La<sub>2</sub>Pd<sub>3</sub>CuP<sub>4</sub> [P-4m2, no. 115] by r2SCAN => average QTAIM atomic volume of La 20.5 Å3, average QTAIM atomic volume of Pd 17.3 Å3, average QTAIM atomic volume of Cu 13.2 Å3, average QTAIM atomic volume of P 17.9 Å3
Na<sub>4</sub>U<sub>3</sub>TiN<sub>8</sub> [C2, no. 5] by r2SCAN => average QTAIM atomic volume of Na 8.8 Å3, average QTAIM atomic volume of U 16.2 Å3, average QTAIM atomic volume of Ti 8.7 Å3, average QTAIM atomic volume of N 16.6 Å3
Sr2CuSn3 [Fmmm] by r2SCAN => average QTAIM atomic volume of Sr 21.5 Å3, average QTAIM atomic volume of Cu 23.0 Å3, average QTAIM atomic volume of Sn 37.3 Å3
TlAg<sub>2</sub>SbCl<sub>6</sub> [R-3, no. 148] by r2SCAN+rVV10 => average QTAIM atomic volume of Tl 31.1 Å3, average QTAIM atomic volume of Ag 19.5 Å3, average QTAIM atomic volume of Sb 18.5 Å3, average QTAIM atomic volume of Cl 30.5 Å3
ScNb2Al4 [I4/mmm] by r2SCAN => average QTAIM atomic volume of Sc 12.5 Å3, average QTAIM atomic volume of Nb 19.2 Å3, average QTAIM atomic volume of Al 18.4 Å3
peretaite (CaSb<sub>4</sub>O<sub>4</sub>(SO<sub>4</sub>)<sub>2</sub>(OH)<sub>2</sub>·2H<sub>2</sub>O) by r2SCAN+rVV10 => average QTAIM atomic volume of Ca 11.5 Å3, average QTAIM atomic volume of Sb 19.2 Å3, average QTAIM atomic volume of H 1.6 Å3, average QTAIM atomic volume of S 3.6 Å3, average QTAIM atomic volume of O 14.8 Å3
BaBi2F12 [P1] by r2SCAN+rVV10 => average QTAIM atomic volume of Ba 24.4 Å3, average QTAIM atomic volume of Bi 11.6 Å3, average QTAIM atomic volume of F 14.8 Å3
Cs<sub>2</sub>TiTe<sub>2</sub>S [C2/m, no. 12] by r2SCAN+rVV10 => average QTAIM atomic volume of Cs 41.9 Å3, average QTAIM atomic volume of Ti 11.7 Å3, average QTAIM atomic volume of Te 59.1 Å3, average QTAIM atomic volume of S 39.2 Å3
LaMgRhIn<sub>3</sub> [Pmma, no. 51] by r2SCAN => average QTAIM atomic volume of La 24.5 Å3, average QTAIM atomic volume of Mg 6.6 Å3, average QTAIM atomic volume of Rh 25.7 Å3, average QTAIM atomic volume of In 26.7 Å3
LaEu<sub>3</sub>V<sub>4</sub>O<sub>16</sub> [C222, no. 21] by r2SCAN => average QTAIM atomic volume of La 17.4 Å3, average QTAIM atomic volume of Eu 14.6 Å3, average QTAIM atomic volume of V 7.5 Å3, average QTAIM atomic volume of O 15.7 Å3
NbS2I2 [C2/m] by r2SCAN+rVV10 => average QTAIM atomic volume of Nb 13.2 Å3, average QTAIM atomic volume of S 24.4 Å3, average QTAIM atomic volume of I 40.3 Å3
V2MoRh3 [P4/mmm] by r2SCAN => average QTAIM atomic volume of V 9.8 Å3, average QTAIM atomic volume of Mo 13.6 Å3, average QTAIM atomic volume of Rh 16.4 Å3
Na<sub>2</sub>Sr<sub>3</sub>CeS<sub>6</sub> [C2/m, no. 12] by r2SCAN+rVV10 => average QTAIM atomic volume of Na 9.4 Å3, average QTAIM atomic volume of Sr 18.6 Å3, average QTAIM atomic volume of Ce 18.8 Å3, average QTAIM atomic volume of S 34.5 Å3
Sc<sub>2</sub>Fe [I4/mmm, no. 139] by r2SCAN => average QTAIM atomic volume of Sc 13.9 Å3, average QTAIM atomic volume of Fe 28.1 Å3
Ba<sub>3</sub>MgZn<sub>3</sub> [Cmcm, no. 63] by r2SCAN => average QTAIM atomic volume of Ba 34.4 Å3, average QTAIM atomic volume of Mg 19.2 Å3, average QTAIM atomic volume of Zn 36.8 Å3
CsRb<sub>2</sub>ZnF<sub>6</sub> [P2<sub>1</sub>/c, no. 14] by r2SCAN => average QTAIM atomic volume of Cs 33.8 Å3, average QTAIM atomic volume of Rb 26.8 Å3, average QTAIM atomic volume of Zn 7.5 Å3, average QTAIM atomic volume of F 16.6 Å3
CsCaInSe3 [Cmcm] by r2SCAN+rVV10 => average QTAIM atomic volume of Cs 39.1 Å3, average QTAIM atomic volume of Ca 13.8 Å3, average QTAIM atomic volume of In 20.1 Å3, average QTAIM atomic volume of Se 40.6 Å3
Nb<sub>6</sub>C<sub>5</sub>O [C2/m, no. 12] by r2SCAN => average QTAIM atomic volume of Nb 11.1 Å3, average QTAIM atomic volume of C 11.6 Å3, average QTAIM atomic volume of O 11.3 Å3
Ga<sub>2</sub>GeS [I-42d, no. 122] by r2SCAN => average QTAIM atomic volume of Ga 17.5 Å3, average QTAIM atomic volume of Ge 26.0 Å3, average QTAIM atomic volume of S 27.2 Å3
scheelite-type erbium vanadate by r2SCAN => average QTAIM atomic volume of Er 12.1 Å3, average QTAIM atomic volume of V 6.8 Å3, average QTAIM atomic volume of O 12.5 Å3
Rb<sub>5</sub>UO<sub>5</sub> [C2/m, no. 12] by r2SCAN+U => average QTAIM atomic volume of Rb 40.7 Å3, average QTAIM atomic volume of U 14.1 Å3, average QTAIM atomic volume of O 17.9 Å3
Sn<sub>4</sub>Bi<sub>3</sub> [R-3m, no. 166] by r2SCAN+rVV10 => average QTAIM atomic volume of Sn 28.5 Å3, average QTAIM atomic volume of Bi 33.8 Å3
Ni7Ga [Fm-3m] by r2SCAN => average QTAIM atomic volume of Ni 10.8 Å3, average QTAIM atomic volume of Ga 10.7 Å3
KPd(SO<sub>4</sub>)<sub>2</sub> [C2/m, no. 12] by r2SCAN => average QTAIM atomic volume of K 20.3 Å3, average QTAIM atomic volume of Pd 12.4 Å3, average QTAIM atomic volume of S 3.7 Å3, average QTAIM atomic volume of O 15.4 Å3
K₃Sc₂UTe₆ [C2/m] by r2SCAN+rVV10 => average QTAIM atomic volume of K 22.2 Å3, average QTAIM atomic volume of Sc 12.3 Å3, average QTAIM atomic volume of U 24.1 Å3, average QTAIM atomic volume of Te 48.2 Å3
Pd<sub>2</sub>GeSb [Pmc2<sub>1</sub>, no. 26] by r2SCAN => average QTAIM atomic volume of Pd 18.0 Å3, average QTAIM atomic volume of Ge 17.2 Å3, average QTAIM atomic volume of Sb 20.9 Å3
ScSi [Pnma] by r2SCAN => average QTAIM atomic volume of Sc 11.8 Å3, average QTAIM atomic volume of Si 24.3 Å3
Sc<sub>3</sub>Cu<sub>4</sub>Zn<sub>2</sub> [C2/m, no. 12] by r2SCAN => average QTAIM atomic volume of Sc 11.9 Å3, average QTAIM atomic volume of Cu 18.4 Å3, average QTAIM atomic volume of Zn 17.9 Å3
C9H12N4O [P-1] by r2SCAN+rVV10 => average QTAIM atomic volume of C 7.9 Å3, average QTAIM atomic volume of H 5.9 Å3, average QTAIM atomic volume of O 17.7 Å3, average QTAIM atomic volume of N 15.0 Å3
BaYNiSe<sub>3</sub> [Cmcm, no. 63] by r2SCAN+rVV10 => average QTAIM atomic volume of Ba 26.4 Å3, average QTAIM atomic volume of Y 14.7 Å3, average QTAIM atomic volume of Ni 14.5 Å3, average QTAIM atomic volume of Se 31.9 Å3
Sr<sub>2</sub>Pd<sub>3</sub>AgSn<sub>4</sub> [P-4m2, no. 115] by r2SCAN => average QTAIM atomic volume of Sr 19.9 Å3, average QTAIM atomic volume of Pd 24.7 Å3, average QTAIM atomic volume of Ag 22.8 Å3, average QTAIM atomic volume of Sn 25.1 Å3
tetragonal dimanganese antimonide by r2SCAN => average QTAIM atomic volume of Mn 13.8 Å3, average QTAIM atomic volume of Sb 28.8 Å3